Calculated properties

crystal & case & functional & remark & O–Si bond length [angstrom] & d(O–Hf_ads) [angstrom] \\
\hline
(101) surface of α-cristobalite SiO$_{2}$ with a single-silanol density of 4.9 nm⁻² & surface O atom (bonded to Si, and to Hf of the adsorbate; 0.3 Å below the adsorbate-free surface's top heavy atom) beside the adsorbed product of the step O-Hf(NEtMe)3* + tBuOH → O-Hf(NEtMe)2(OtBu)* + HNEtMe (earlier: Hf(NEtMe)4 binds at O-H and loses NEtMe as HNEtMe), surface coverage 0.61 nm⁻² & r2SCAN+rVV10 & the product may have lower forms & 1.59 & 1.98 \\